Computed values

When the asymmetric 48.2° grain boundary (5 -7 1)/(-1 -1 1) (Σ15) in fluorite PtAl2 is calculated with LAK + Landauer transport (remark: the same calculation in r2SCAN missed its lab check on pure metals' clean boundaries; a form of nearly equal energy has another resistance), the specific resistance is 1.03 fΩ m², the mean electron reflectance with the (5 -7 1) grain as the incident side is 48.0 %, the mean electron reflectance with the (-1 -1 1) grain as the incident side is 49.1 % and the conductance per area from the Landauer formula is 0.4706 ×10¹⁵ S/m². When the asymmetric 48.2° grain boundary (5 -7 1)/(-1 -1 1) (Σ15) in fluorite AuAl2 is calculated with r2SCAN + Landauer transport (remark: this method missed its lab check on pure metals' clean boundaries), the specific resistance is 1.46 fΩ m², the mean electron reflectance with the (5 -7 1) grain as the incident side is 51.1 %, the mean electron reflectance with the (-1 -1 1) grain as the incident side is 53.1 % and the conductance per area from the Landauer formula is 0.3559 ×10¹⁵ S/m². When fcc-Ir(111)/O/fcc-Ir(111) with an interfacial O areal density of 27.8 nm⁻² (listed from the bottom up, close-packed rows parallel, the two leads twinned) is calculated with PBEsol + Landauer transport (remark: the same calculation in r2SCAN missed its lab check on sharp joins of pure metals; an idealized interface), the specific resistance is 0.942 fΩ m², the ⟨R⟩, average electron reflection probability is 64.1 % and the conductance per area from the Landauer formula is 0.6803 ×10¹⁵ S/m². When the asymmetric 105° (3 -1 -4)/(-1 -5 4) GB in C54-phase TiSi$_{2}$ (with a the shortest axis and c the longest) is calculated with r2SCAN + Landauer transport (remark: this method missed its lab check on pure metals' clean boundaries), the specific resistance is 2.43 fΩ m², the mean electron reflectance with the (3 -1 -4) grain as the incident side is 60.6 %, the mean electron reflectance with the (-1 -5 4) grain as the incident side is 60.0 % and the conductance per area from the Landauer formula is 0.2485 ×10¹⁵ S/m². When the Σ83 (735)[11-2] symmetric tilt grain boundary in CsCl-type IrAl is calculated with PBEsol + Landauer transport (remark: the same calculation in r2SCAN missed its lab check on pure metals' clean boundaries; may not be converged), the specific resistance is 8.05 fΩ m², the ⟨R⟩, average electron reflection probability is 72.5 % and the conductance per area from the Landauer formula is 0.08996 ×10¹⁵ S/m². When the Σ3 (22-1)/(001)[1-10] asymmetric tilt grain boundary in rock-salt TiN is calculated with LAK + Landauer transport (remark: the same calculation in r2SCAN missed its lab check on pure metals' clean boundaries), the specific resistance is 1.57 fΩ m², the mean electron reflectance with the (22-1) grain as the incident side is 67.9 %, the mean electron reflectance with the (001) grain as the incident side is 63.0 % and the conductance per area from the Landauer formula is 0.4182 ×10¹⁵ S/m². We ran r2SCAN + Landauer transport on the W2N (fcc metal with ordered N in half of its octahedral holes)(001) / bcc W(110) junction (listed from the bottom up, matched at 3:8 surface cells, strained by up to 2.3%, each crystal's close-packed rows turned from the last one's by 8°) (remark: this method missed its lab check on sharp joins of pure metals; an idealized interface; may not be converged; it has moments that may be an artifact; a lower structure may exist) and found that its specific resistance is 3.26 fΩ m², its average reflection probability for electrons incident from the lower W$_{2}$N is 70.0 %, its mean electron reflection probability for incidence from the upper W is 73.3 % and its conductance per area from the Landauer formula is 0.2199 ×10¹⁵ S/m². When the fcc Cu Σ9[1-10](221) STGB is calculated with LAK + Landauer transport (remark: the same calculation in r2SCAN missed its lab check), the specific resistance is 0.253 fΩ m², the ⟨R⟩, average electron reflection probability is 22.4 % and the conductance per area from the Landauer formula is 0.8836 ×10¹⁵ S/m². When the hcp Ru(0001) / Ta-terminated CuAl2-type Ta2Si(110) junction (listed from the bottom up, matched at 13:4 surface cells, strained by up to 1.8%, each crystal's close-packed rows turned from the last one's by 15°) is calculated with PBEsol + Landauer transport (remark: the same calculation in r2SCAN missed its lab check on sharp joins of pure metals; an idealized interface; may not be converged; a lower structure may exist), the specific resistance is 3.43 fΩ m², the average reflection probability R for electrons incident from the lower Ru side is 87.9 %, the R̄ for electrons incident from the upper Ta$_{2}$Si is 49.4 % and the conductance per area from the Landauer formula is 0.2003 ×10¹⁵ S/m². When the fcc Cu(111) / Al3-terminated C15 Al2Ca(111) junction (listed from the bottom up, matched at 19:4 surface cells, strained by up to 1.2%, each crystal's close-packed rows turned from the last one's by 23°) is calculated with r2SCAN + Landauer transport (remark: this method missed its lab check on sharp joins of pure metals; an idealized interface; a layer is distorted or partly rebuilt), the specific resistance is 0.969 fΩ m², the average reflection probability R for electrons incident from the lower Cu side is 59.5 %, the R̄ for electrons incident from the upper Al$_{2}$Ca is 27.7 % and the conductance per area from the Landauer formula is 0.4499 ×10¹⁵ S/m². We ran LAK + Landauer transport on the Σ5 (310)[001] symmetric tilt grain boundary in CsCl-type NiAl (remark: the same calculation in r2SCAN missed its lab check on pure metals' clean boundaries) and found that its specific resistance is 0.594 fΩ m², its ⟨R⟩, average electron reflection probability is 37.2 % and its conductance per area from the Landauer formula is 0.6264 ×10¹⁵ S/m². We ran PBEsol + Landauer transport on the Σ43 (556)[1-10] symmetric tilt grain boundary in bcc W (remark: the same calculation in r2SCAN missed its lab check) and found that its specific resistance is 1.11 fΩ m², its ⟨R⟩, average electron reflection probability is 50.9 % and its conductance per area from the Landauer formula is 0.4564 ×10¹⁵ S/m². We ran PBEsol with spin–orbit coupling + Landauer transport on the FCC Cu (111) / P-3m1 Pt$_{2}$Al$_{3}$ (11-20) heterostructure (listed from the bottom up, matched at 20:3 surface cells, strained by up to 1.1%, each crystal's close-packed rows turned from the last one's by 14°) (remark: the same calculation in r2SCAN missed its lab check on sharp joins of pure metals; an idealized interface) and found that its specific resistance is 0.785 fΩ m², its average reflection probability R for electrons incident from the lower Cu side is 60.2 %, its R̄ for electrons incident from the upper Pt$_{2}$Al$_{3}$ is 9.05 % and its conductance per area from the Landauer formula is 0.4413 ×10¹⁵ S/m². We ran r2SCAN + Landauer transport on the [1-210](10-14) symmetric tilt GB (tilt axis, then GB plane) in hcp Ti (remark: this method missed its lab check) and found that its specific resistance is 2.33 fΩ m², its ⟨R⟩, average electron reflection probability is 61.1 % and its conductance per area from the Landauer formula is 0.2626 ×10¹⁵ S/m². We ran LAK + Landauer transport on the Σ59 (553)[1-10] symmetric tilt grain boundary in fcc Ag (remark: the same calculation in r2SCAN missed its lab check) and found that its specific resistance is 0.198 fΩ m², its ⟨R⟩, average electron reflection probability is 14.7 % and its conductance per area from the Landauer formula is 0.7467 ×10¹⁵ S/m². When the asymmetric 34.3° tilt grain boundary about [110], (-6 6 5)/(1 -1 -3) in CsCl-type RuAl is calculated with LAK + Landauer transport (remark: the same calculation in r2SCAN missed its lab check on pure metals' clean boundaries), the specific resistance is 1.53 fΩ m², the mean electron reflectance with the (-6 6 5) grain as the incident side is 68.0 %, the mean electron reflectance with the (1 -1 -3) grain as the incident side is 66.7 % and the conductance per area from the Landauer formula is 0.4412 ×10¹⁵ S/m².